gas-phase silylation reaction InF$_{3}$ + Si$_{2}$H$_{6}$ → In(SiH$_{3}$)F$_{2}$ + SiH$_{3}$F by ωB97M-V//ωB97X-D3(BJ) → quantum tunnelling correction factor at 100 °C from the Eckart model for the highest transition state 1, quantum tunnelling correction factor at 200 °C from the Eckart model for the highest transition state 1, quantum tunnelling correction factor at 300 °C from the Eckart model for the highest transition state 1, quantum tunnelling correction factor at 400 °C from the Eckart model for the highest transition state 1
clean Mo(110) vs. a-Si$_{3}$N$_{4}$ bearing 4.3 NH$_{2}$/nm² and 4.3 NH/nm², initial uptake of MoCl5 after the inhibitor 1,2,4-triazole (100 Pa; a full layer wherever it stays), precursor at 10 Pa by transition-state theory on rev-vdW-DF2//r2SCAN+rVV10 (no better than guessing on published processes) (remark: this method missed its lab check on sticking probabilities; first steps on ideal surfaces, not a film's selectivity; one patch of a glass that a learned potential made; the limits are for a further step that takes 1 s or no time; the slab has a lower form; this approach missed its lab check on selectivity; uptake on Mo(110) may be too high; uptake on Si3N4 may be too high) → lower limit of the common logarithm of the Mo(110)-to-Si$_{3}$N$_{4}$ uptake-rate ratio at 550 °C 12.6, upper limit of the common logarithm of the uptake rate on Mo(110) divided by that on Si$_{3}$N$_{4}$, 550 °C 16.0
gaseous Ti(SH)⁺, triplet, cation of: (sulfanyl)titanium by ωB97X-D3(BJ) → energy of zero-point vibrations 0.226 eV
β-Si3N4 (P63/m), Sb on N's site, on the N site with 3 Si neighbours at a mean 1.74 Å, net spin 1 μB at charge -3 and 0 μB at charge -4 by HSE06 (remark: it has rearranged away from the named sites; one charge is never the lowest (negative U); an unsure charge correction; such energies were too low in their lab check) → vertical defect-to-conduction-band transition energy, initial charge -4 1.56 eV, vertical PL energy, valence band hole captured by the defect at q = -4 4.21 eV
gaseous In(O2CH)3, name: tris(formato)indium by PBE0-D3(BJ)//ωB97X-D3(BJ) (remark: not checked against measurements) → vertical IP 10.84 eV, adiabatic ionization potential with rearrangement of the cation 10.14 eV, electron affinity (adiabatic) 1.37 eV, E(neutral) − E(anion) at the anion's equilibrium geometry 3.30 eV
amorphous HfO2 with 6.7 OH per nm², tetrakis(dimethylamido)hafnium adsorbed on a full inhibitor layer of pivalic acid (bound by tBuCOOH + OH* → C5H9O2* + H2O; 3.3 per nm²), 1.19 nm² cell by r2SCAN+rVV10 (remark: one patch of a glass that a learned potential made) → minimum N(molecule)–H(inhibitor) distance 2.64 Å, height of the precursor Hf atom above the topmost heavy atom of the undisturbed layer 2.3 Å, Bader charge of the adsorbate 0.01 e
the gas-phase dissociation Ru(CO)2(PMe3) → Ru(CO)2 + PMe3 by r2SCAN-D4//ωB97X-D3(BJ) (remark: not checked against measurements) → bond dissociation energy at 0 K 1.98 eV
W (110), bare, reaction HfCp(NMe2)3 → C11H22HfN3* + H* (by C-H scission; HfCp(NMe2)3 = (cyclopentadienyl)tris(dimethylamido)hafnium) at a full inhibitor layer of 3-hexyne (bound by hexyne → C6H9* + ½ H2; 3.4 per nm²), 1.48 nm² cell, gas at 10 Pa by transition-state theory on rev-vdW-DF2//r2SCAN+rVV10 (remark: not checked against measurements; a product has no bond to the surface, and might desorb; assumes that the H is carried off; with estimated vibrations) → log10 of the site-normalized net reaction rate in s⁻¹ at 150 °C, with competing channels neglected -30.2, log10 of the site-normalized net reaction rate in s⁻¹ at 250 °C, with competing channels neglected -25.8, log10 of the site-normalized net reaction rate in s⁻¹ at 350 °C, with competing channels neglected -22.8
gas-phase reaction Cr(CO)5(PH3) → Cr(CO)5 + PH3 by PBE0-D3(BJ) (remark: this method missed its lab check) → DH_298 (bond dissociation enthalpy) 155.9 kJ mol⁻¹, ΔrS(298 K, 1 bar) 158 J/(mol K)
amorphous Al2O3 with 7.2 OH per nm², C atom (bonded to 2 H and 2 C; C-C 1.48 to 1.52 Å) of intact adsorbed butanal, coverage 0.90 per nm² by PBEsol ΔSCF on r2SCAN+rVV10 geometries (remark: one small patch, and a learned potential made the glass; the surface is metastable, as it has a lower form; less sure, as electrons probably drifted into a level that the hole pulls down) → C 1s XPS binding energy referred to the vacuum level of the surface before adsorption and calibrated to a single measured peak 291.25 eV
clean NiSi(010) surface (indexed in Pnma with b as the shortest axis), C atom (in C4H10Al; bonded to 3 H and C; one of 2 alike) of reacted AlEt3 (split into C4H10Al (on Ni) and C2H5 (on Si)), coverage 0.89 per nm² by r2SCAN+rVV10 (remark: the thin slab distorts; the surface is metastable, as it has a lower form; other products may be lower) → C-H bond distance 1.09 Å, bond distance R(C–C) 1.53 Å, height z (z = 0 at the top heavy atom of the adsorbate-free surface) 3.5 Å
zincblende indium phosphide (F-43m), (H$_{i}$ + B$_{In}$) complex, in its lowest form at each charge by HSE06 → formation energy relative to the unstrained crystal at -1.5% hydrostatic volume strain, charge +1, Fermi energy at the valence band edge -107 meV, formation energy relative to the unstrained crystal at +1.5% hydrostatic volume strain, charge +1, Fermi energy at the valence band edge 99 meV, ΔE$_{f}$ at -2% biaxial strain in the (001) plane, lowest-energy defect orientation, q = +1, E$_{F}$ = E$_{VBM}$ -70 meV, ΔE$_{f}$ at +2% biaxial strain in the (001) plane, lowest-energy defect orientation, q = +1, E$_{F}$ = E$_{VBM}$ 239 meV, formation energy at -1% strain under [110] uniaxial stress relative to the unstrained crystal, charge state +1, energetically most favourable orientation, Fermi level at the valence band maximum -17 meV, formation energy at +1% strain under [110] uniaxial stress relative to the unstrained crystal, charge state +1, energetically most favourable orientation, Fermi level at the valence band maximum 24 meV
VN (P-6m2), Cu migration by the vacancy mechanism, on V's site, paired with a vacancy of V by optB86b-vdW on r2SCAN geometries (remark: not checked against measurements; a structure wasn't relaxed in its final electronic state; activation energies built on it missed their lab check) → migration barrier within the (001) plane 2.33 eV, upper bound on the migration barrier for three-dimensional diffusion 3.05 eV, energy of the highest solute–vacancy exchange transition state above the lowest-energy solute–vacancy pair 1.30 eV
hydrogen-free silicon oxycarbide glass with 9 atomic percent carbon (simulated as Si$_{42}$C$_{10}$O$_{64}$), one H2O molecule, at one cell's lowest site, centred 2.61 Å from the nearest atom of the undisturbed glass, closest contact H to O 2.09 Å by r2SCAN on r2SCAN+rVV10 geometries (remark: not checked against measurements; the glass is a bond-switching model; for the intact gas, which may also react with the glass) → solution energy E$_{sol}$ (gas-phase reference, negative = bound) -0.40 eV
gaseous LaO, name: lanthanum monoxide by CCSD(T)//ωB97X-D3(BJ) (remark: not checked against measurements) → vertical IP 5.37 eV, adiabatic IE 5.24 eV, electron affinity at the fixed neutral geometry 1.05 eV
amorphous oxide with a metal composition of In:Ga:Zn = 1:1:4, 10 O atoms (those within 4 Å of the defect) at interstitial H (charge -1; as H on metal; nearest metals Zn at 1.6 Å, Zn at 2.0 Å, Zn at 2.5 Å, Zn at 2.7 Å and Zn at 3.1 Å) by r2SCAN (remark: not checked against measurements; a learned potential made the glass; usually not the lowest form at this charge; without the cell's charged background, about 0.2 eV higher per unit of positive charge) → average defect-induced change in the initial-state O 1s binding energy of the same atoms -0.16 eV
amorphous oxide with a metal composition of In:Ga:Zn = 2:1:2, O atom (bonded to 3 In and 1 Ga; 2.80 Å from the defect) at interstitial H (charge -1; as a hydroxyl; nearest metals Ga at 2.3 Å, In at 2.4 Å, In at 2.6 Å, Zn at 2.7 Å and In at 2.9 Å) by r2SCAN (remark: such values missed their lab check; a learned potential made the glass; metals trap two of the electrons, and in HSE06 such forms are almost never as stable as charge +1) → ¹⁷O QCC (C_Q) -2.63 MHz, asymmetry parameter η of the electric field gradient tensor 0.59
diamond cubic Si (Fd-3m), interstitial Zn by r2SCAN with HSE06 band edges (remark: a lower state may be missing) → (+1/0) CTL above the VBM 0.86 eV, (+1/0) CTL below the CBM 0.28 eV
RuAl(110) (clean surface), Cl atom (in Cl3Nb; bonded to Nb; Cl-Nb 2.33 Å) of reacted NbCl5 (split into Cl3Nb (on Al and Ru) and 2 × Cl (on Al and Ru)), coverage 1.00 per nm² by PBEsol ΔSCF on r2SCAN+rVV10 geometries (remark: not checked against measurements; other products may be lower) → core-level shift (CLS) of Cl 2p3/2, after addition of the surface's pre-adsorption work function, with respect to the mean over the distinct Cl atoms bound to Nb in the free NbCl$_{5}$ molecule -2.32 eV
solid Ti(C11H20N3)(iPr-guan)(NMe2)2 (C11H20N3 has SMILES CC(C)(C)n1ccn(C(C)(C)C)c1=[N-]), molecular crystal, space group P212121, 4 formula units per primitive cell by r2SCAN-D4//rev-vdW-DF2 (remark: the same calculation in rev-vdW-DF2 missed its lab check on differences between like compounds) → static sublimation energy without vibrational contributions 127.9 kJ mol⁻¹, latent heat of sublimation at 298 K, estimated by subtracting 2RT from the static energy 122.9 kJ mol⁻¹, D4 dispersion correction to the static sublimation energy 94.3 kJ mol⁻¹
bare (100)-oriented Ge substrate with p(2×2)-ordered buckled dimers vs. an a-SiO$_{2}$ substrate with 4.1 surface OH groups/nm², initial uptake of BCl3 with no inhibitor, precursor at 10 Pa by transition-state theory on optB88-vdW//r2SCAN+rVV10 (no better than guessing on published processes) (remark: r2SCAN+rVV10 missed its lab check on sticking probabilities; first steps on ideal surfaces, not a film's selectivity; one patch of a glass that a learned potential made; the limits are for a further step that takes 1 s or no time; the slab has a lower form; this approach missed its lab check on selectivity; uptake on bare Ge may be too low) → log10(uptake rate on bare Ge / uptake rate on SiO$_{2}$) at 400 °C (lower bound) -6.2, log10(uptake rate on bare Ge / uptake rate on SiO$_{2}$) at 500 °C (lower bound) -6.9, log10(uptake rate on bare Ge / uptake rate on SiO$_{2}$) at 600 °C (lower bound) -7.4, upper bound of log₁₀ of the uptake rate on bare germanium relative to SiO$_{2}$ at 400 °C 0.8, upper bound of log₁₀ of the uptake rate on bare germanium relative to SiO$_{2}$ at 500 °C 1.2, upper bound of log₁₀ of the uptake rate on bare germanium relative to SiO$_{2}$ at 600 °C 1.5
H(ads) on Ir(111) by rev-vdW-DF2 → Bader charge on the adsorbate (net) -0.06 e, change in work function due to adsorption of one adsorbate per 1.03 nm² -0.02 eV, upper end of the adsorbate's harmonic vibrational spectrum 2122 1/cm
inward diffusion of N at the ferromagnetic Co(0001) surface, 2.1 N atoms/nm², from its most stable site on the surface to that up to 2.15 Å deep by RPBE + harmonic transition-state theory on rescaled rev-vdW-DF2 geometries and vibrations → log10 k (k in s⁻¹) at 200 °C -3.3, log10 k (k in s⁻¹) at 300 °C -0.5, log10 k (k in s⁻¹) at 400 °C 1.5
polar o-Hf$_{0.5}$Zr$_{0.5}$O$_{2}$ with 6.25% of the cations replaced by Ca and 3.12% of the O sites left vacant as compensation, (111) film at -2% biaxial strain, one quasi-random Hf15Zr15Ca2O62 cell by r2SCAN (remark: not checked against measurements) → calculated bandgap energy (counting any defect levels) 4.06 eV